Calculated properties

Q: What does G0W0@ωB97X-D3(BJ)//ωB97X-D3(BJ) give for gaseous NbBr (name: niobium monobromide) (remark: not checked against measurements)?
A: The binding energy of occupied level 7 (counted from the highest, with levels of like energy grouped) is 11.3 eV, the binding energy of occupied level 8 (counted from the highest, with levels of like energy grouped) is 22.9 eV, the binding energy of occupied level 9 (counted from the highest, with levels of like energy grouped) is 37.8 eV and the binding energy of occupied level 10 (counted from the highest, with levels of like energy grouped) is 39.0 eV.

Task: estimate the G0W0@ωB97X-D3(BJ)//ωB97X-D3(BJ) result for gaseous CoCl2(PH3) (name: dichloro(phosphine)cobalt) (remark: not checked against measurements).
Answer: binding energy of occupied level 7 (counted from the highest, with levels of like energy grouped) 11.3 eV, binding energy of occupied level 8 (counted from the highest, with levels of like energy grouped) 11.5 eV, binding energy of occupied level 9 (counted from the highest, with levels of like energy grouped) 11.7 eV, binding energy of occupied level 10 (counted from the highest, with levels of like energy grouped) 11.7 eV, binding energy of occupied level 11 (counted from the highest, with levels of like energy grouped) 11.8 eV and binding energy of occupied level 12 (counted from the highest, with levels of like energy grouped) 11.9 eV

Task: estimate the G0W0@ωB97X-D3(BJ)//ωB97X-D3(BJ) result for gaseous Zr(CH2tBu)Cl3 (name: trichloro(neopentyl)zirconium) (remark: not checked against measurements).
Answer: binding energy of occupied level 7 (counted from the highest, with levels of like energy grouped) 13.3 eV, binding energy of occupied level 8 (counted from the highest, with levels of like energy grouped) 13.3 eV, binding energy of occupied level 9 (counted from the highest, with levels of like energy grouped) 14.1 eV, binding energy of occupied level 10 (counted from the highest, with levels of like energy grouped) 14.5 eV, binding energy of occupied level 11 (counted from the highest, with levels of like energy grouped) 15.4 eV and binding energy of occupied level 12 (counted from the highest, with levels of like energy grouped) 15.8 eV

Q: What does G0W0@ωB97X-D3(BJ)//ωB97X-D3(BJ) give for gaseous V(SH) (name: (sulfanyl)vanadium) (remark: not checked against measurements)?
A: The binding energy of occupied level 7 (counted from the highest, with levels of like energy grouped) is 10.1 eV, the binding energy of occupied level 8 (counted from the highest, with levels of like energy grouped) is 12.9 eV, the binding energy of occupied level 9 (counted from the highest, with levels of like energy grouped) is 13.1 eV and the binding energy of occupied level 10 (counted from the highest, with levels of like energy grouped) is 20.9 eV.

Q: What does G0W0@ωB97X-D3(BJ)//ωB97X-D3(BJ) give for gaseous NbCl4(OtBu) (name: (tert-butoxo)tetrachloroniobium) (remark: not checked against measurements)?
A: The binding energy of occupied level 7 (counted from the highest, with levels of like energy grouped) is 12.4 eV, the binding energy of occupied level 8 (counted from the highest, with levels of like energy grouped) is 13.0 eV, the binding energy of occupied level 9 (counted from the highest, with levels of like energy grouped) is 13.2 eV, the binding energy of occupied level 10 (counted from the highest, with levels of like energy grouped) is 13.7 eV, the binding energy of occupied level 11 (counted from the highest, with levels of like energy grouped) is 13.7 eV and the binding energy of occupied level 12 (counted from the highest, with levels of like energy grouped) is 13.8 eV.

Q: What does G0W0@ωB97X-D3(BJ)//ωB97X-D3(BJ) give for gaseous PtMe3(OH) (name: hydroxotrimethylplatinum) (remark: not checked against measurements)?
A: The binding energy of occupied level 7 (counted from the highest, with levels of like energy grouped) is 12.8 eV, the binding energy of occupied level 8 (counted from the highest, with levels of like energy grouped) is 13.5 eV, the binding energy of occupied level 9 (counted from the highest, with levels of like energy grouped) is 13.7 eV, the binding energy of occupied level 10 (counted from the highest, with levels of like energy grouped) is 14.1 eV, the binding energy of occupied level 11 (counted from the highest, with levels of like energy grouped) is 15.0 eV and the binding energy of occupied level 12 (counted from the highest, with levels of like energy grouped) is 15.2 eV.

Task: estimate the G0W0@ωB97X-D3(BJ)//ωB97X-D3(BJ) result for gaseous Rh(C4H6) (name: (butadiene)rhodium) (remark: not checked against measurements).
Answer: binding energy of occupied level 7 (counted from the highest, with levels of like energy grouped) 8.6 eV, binding energy of occupied level 8 (counted from the highest, with levels of like energy grouped) 9.8 eV, binding energy of occupied level 9 (counted from the highest, with levels of like energy grouped) 10.4 eV, binding energy of occupied level 10 (counted from the highest, with levels of like energy grouped) 11.8 eV, binding energy of occupied level 11 (counted from the highest, with levels of like energy grouped) 13.0 eV and binding energy of occupied level 12 (counted from the highest, with levels of like energy grouped) 14.2 eV

Task: estimate the G0W0@ωB97X-D3(BJ)//ωB97X-D3(BJ) result for gaseous BCl3(py) (name: trichloro(pyridine)boron).
Answer: binding energy of occupied level 7 (counted from the highest, with levels of like energy grouped) 13.6 eV, binding energy of occupied level 8 (counted from the highest, with levels of like energy grouped) 13.8 eV, binding energy of occupied level 9 (counted from the highest, with levels of like energy grouped) 14.5 eV, binding energy of occupied level 10 (counted from the highest, with levels of like energy grouped) 15.4 eV, binding energy of occupied level 11 (counted from the highest, with levels of like energy grouped) 15.6 eV and binding energy of occupied level 12 (counted from the highest, with levels of like energy grouped) 16.3 eV

Q: What does G0W0@ωB97X-D3(BJ)//ωB97X-D3(BJ) give for gaseous TiF4(py) (name: tetrafluoro(pyridine)titanium) (remark: not checked against measurements)?
A: The binding energy of occupied level 7 (counted from the highest, with levels of like energy grouped) is 14.7 eV, the binding energy of occupied level 8 (counted from the highest, with levels of like energy grouped) is 14.8 eV, the binding energy of occupied level 9 (counted from the highest, with levels of like energy grouped) is 15.1 eV, the binding energy of occupied level 10 (counted from the highest, with levels of like energy grouped) is 15.3 eV, the binding energy of occupied level 11 (counted from the highest, with levels of like energy grouped) is 15.7 eV and the binding energy of occupied level 12 (counted from the highest, with levels of like energy grouped) is 15.7 eV.

Task: estimate the G0W0@ωB97X-D3(BJ)//ωB97X-D3(BJ) result for gaseous Sc(SH) (name: (sulfanyl)scandium) (remark: not checked against measurements; a ground state's spin is unsure; spin-contaminated).
Answer: binding energy of occupied level 7 (counted from the highest, with levels of like energy grouped) 38.9 eV

Task: estimate the G0W0@ωB97X-D3(BJ)//ωB97X-D3(BJ) result for gaseous Mn(OH) (name: hydroxomanganese) (remark: not checked against measurements).
Answer: binding energy of occupied level 7 (counted from the highest, with levels of like energy grouped) 15.8 eV, binding energy of occupied level 8 (counted from the highest, with levels of like energy grouped) 16.6 eV and binding energy of occupied level 9 (counted from the highest, with levels of like energy grouped) 29.2 eV

Task: estimate the G0W0@ωB97X-D3(BJ)//ωB97X-D3(BJ) result for gaseous Co(PF3)2 (name: bis(trifluorophosphine)cobalt) (remark: not checked against measurements).
Answer: binding energy of occupied level 7 (counted from the highest, with levels of like energy grouped) 8.7 eV, binding energy of occupied level 8 (counted from the highest, with levels of like energy grouped) 8.8 eV, binding energy of occupied level 9 (counted from the highest, with levels of like energy grouped) 9.5 eV, binding energy of occupied level 10 (counted from the highest, with levels of like energy grouped) 12.5 eV, binding energy of occupied level 11 (counted from the highest, with levels of like energy grouped) 13.8 eV and binding energy of occupied level 12 (counted from the highest, with levels of like energy grouped) 13.9 eV